Calculated properties

When HfCl4 adsorbed on a full inhibitor layer of trimethoxy(propyl)silane (bound by Si(nPr)(OMe)3 + H* → SiC5H13O2* + CH4O; 2.3 per nm²) on monoclinic ZrO₂(1̄11), hydroxylated (4.5 bridging OH per nm²) (in-plane cell area 1.33 nm², pressure of the gas 10 Pa) is calculated with transition-state theory on ωB97M-V//r2SCAN+rVV10 (remark: not checked against measurements; with estimated vibrations), the log10 of the equilibrium fractional coverage by the intact molecule, ignoring reactions (250 °C) is -9.2. We ran rev-vdW-DF2 on the reaction Mo(NH3)(CO)3* → Mo(NH2)(CO)3* + H* on Mo/N-terminated β-Mo2N(001) and found that its N-H distance in the transition state (breaking bond) is 1.38 Å, its magnitude of the transition state's imaginary frequency (rigid slab) is 1268 cm-1, its net Bader charge on the adsorbate in the transition state is -1.92 e and its zero-point correction to the forward barrier is -0.20 eV. We ran r2SCAN-D4//ωB97X-D3(BJ) on the gas-phase ion-pair formation e⁻ + WFCl3 → WFCl2⁺ + Cl⁻ + e⁻ (remark: not checked against measurements; a ground state's spin is unsure) and found that its thermochemical threshold energy at 0 K is 8.52 eV. We ran PBE0-D3(BJ)//ωB97X-D3(BJ) on gaseous ZrOCl (name: chlorooxozirconium) (remark: not checked against measurements) and found that its vertical ionization energy is 7.30 eV, its adiabatic ionization energy is 7.20 eV, its vertical electron affinity is 1.42 eV, its adiabatic electron affinity is 1.48 eV and its anion vertical detachment energy is 1.55 eV. When the reaction H2* → 2 H* on Ru(0001) precovered with 1.3 chd per nm² (1.59 nm² cell, chd: 1,3-cyclohexadiene) is calculated with r2SCAN+rVV10//rev-vdW-DF2 (remark: the same calculation in rev-vdW-DF2 missed its lab check on clean surfaces' barriers; the search may have missed a lower arrangement of the layer; the clean surface's cell may differ in width), the energy of the transition state less that on the clean surface, both relative to the gas is 0.20 eV. We ran DFT-r2SCAN on a defect pair of an O monovacancy and an O monovacancy in MgO (magnesium monoxide) (q = 0) (remark: such values missed their lab check) and found that its initial-state O 1s binding-energy shift from the perfect crystal (one atom 2.6 Å from the defect's centre) is 0.03 eV, its initial-state O 1s binding-energy shift from the perfect crystal (mean over 4 atoms 3.3 Å from the defect's centre) is 0.04 eV and its initial-state O 1s binding-energy shift from the perfect crystal (mean over 3 atoms 3.9 Å from the defect's centre) is 0.02 eV. We ran scalar-relativistic MP2 on the copper–iodine neutral-atom pair in isolation (lowest-energy state found, classical scattering from the repulsive branch, as a function of c.m. collision energy) (remark: not checked against measurements) and found that its momentum-transfer cross section (at 100 eV) is 4.31 Å², its momentum-transfer cross section (at 300 eV) is 2.81 Å² and its momentum-transfer cross section (at 1000 eV) is 1.58 Å². We ran HSE06-D3(BJ)//r2SCAN+rVV10 on the reaction CHO2* + H* → H2 + CO2* at a full inhibitor layer of HCOOH (bound by HCOOH + NH2* → CHO2* + NH3; 4.3 per nm²) on NH₂/NH-terminated amorphous Si₃N₄ (4.3 NH₂/nm², 4.3 NH/nm²) (supercell area of 1.16 nm²) (remark: r2SCAN+rVV10 missed its lab check on layers' densities and losses; its edge-sharing tetrahedra may be unusually reactive; one patch of a glass that a learned potential made; the gaseous product is hardly bound there; the slab has a lower form) and found that its reaction energy (to the adsorbed products) is 3.29 eV. When tungsten-doped β-Ga₂O₃ (C2/m) at a doping level of 9.5×10²⁰ cm⁻³ (2.5% of the gallium sites) (periodically repeated neutral dopants, site with 6 O neighbors, r2SCAN lattice constants of the pristine host, no SOC) is calculated with LAK on r2SCAN geometries (remark: not checked against measurements; dopant states pin the Fermi level, so the carrier count is an estimate), the mean energy of the minority-spin W d level in the conduction band (above the valence band edge) is 6.48 eV, the bottom of the minority-spin W d level in the conduction band (above the valence band edge) is 6.03 eV, the top of the minority-spin W d level in the conduction band (above the valence band edge) is 6.81 eV, the filling of the minority-spin W d level in the conduction band is 0.0 % and the share on W of the minority-spin W d level in the conduction band is 51 %. When a Zn atom (bonded to 5 O; 3.52 Å from the defect) at interstitial H (charge -1; as H on metal; nearest metals Zn at 1.7 Å, In at 2.1 Å, Zn at 2.3 Å, Ga at 2.6 Å and In at 3.2 Å) in amorphous In-Ga-Zn oxide (In:Ga:Zn = 1:1:2) is calculated with HSE06 on r2SCAN geometries (remark: such values missed their lab check; a learned potential made the glass; usually not the lowest form at this charge), the quadrupole coupling C_Q of ⁶⁷Zn is 32.4 MHz. When the gas-phase reaction Mg(NMe2)2 → Mg(NMe2) + NMe2 is calculated with a collision-limit estimate on ωB97M(2)//PBE0-D3(BJ) (remark: not checked against measurements), the log10 of an upper bound on the high-pressure rate constant in s⁻¹ (200 °C) is -10.7, the log10 of an upper bound on the high-pressure rate constant in s⁻¹ (300 °C) is -5.4 and the log10 of an upper bound on the high-pressure rate constant in s⁻¹ (400 °C) is -1.7. We ran HSE06-D3(BJ) on r2SCAN+rVV10 geometries on atomic nitrogen (one atom) on a pristine freestanding monolayer h-BN nanosheet (remark: barely checked against measurements) and found that its binding energy (at its deepest site, against the free atom, positive if bound) is 0.20 eV and its energy relative to ½ N2 (at its deepest site) is 4.67 eV. When a stack of MoS2, WS2 and WS2 (bottom to top) in AbA CaC BcB stacking (site letters run upward, cations lowercase and anions uppercase, layers constrained to equal in-plane lattice constants) is calculated with optB86b-vdW (remark: not checked against measurements), the lattice constant is 3.166 Å, the interlayer binding energy (per interface) is 25.03 meV/Å², the electrostatic potential step (vacuum above minus below) is 150.7 mV and the out-of-plane 2D polarization (positive upward) is 1.334 pC/m. We ran DFT (LDA) on wurtzite-structure AlN with 33.3% of its cation sites occupied by Y ((0001)-oriented film at +2% biaxial strain, single Al₃₂Y₁₆N₄₈ special quasirandom structure, monodomain) (remark: the same calculation in r2SCAN+rVV10 missed its lab check) and found that its piezoelectric constant d33,f of a clamped film (along its normal) is 13.21 pm/V. We ran LC-ωPBE-D3(BJ)/SMD//B3LYP-D4 on the aqueous cleavage of the Si-N bond of Si(NH2)2(OH)-NHSiH3 (a cluster model of silicon nitride) by water (helped by acetic acid) (3 further explicit waters, etchant at 1 mol/L, associative path) (remark: this method missed its lab check; probably overstates the barrier, as another protonated group would leave first; ωB97M-V's Si-N barriers are far below those from measured etch rates) and found that its Gibbs energy barrier at 25 °C (largest rise from the reactants or any minimum reached first) is 38.8 kJ/mol and its log10 of the Eyring rate per bond in s⁻¹ (25 °C, 1 mol/L of etchant) is 6.0. When wurtzite-structure AlN containing 16.7 at.% calcium and 16.7 at.% silicon relative to total cations ((0001) film, εxx = εyy = +2%, single SQS cell (Al₃₂Ca₈Si₈N₄₈)) is calculated with DFT-r2SCAN (remark: the same calculation in r2SCAN+rVV10 missed its lab check), the optical permittivity perpendicular to c is 4.53 and the optical permittivity along c is 4.59.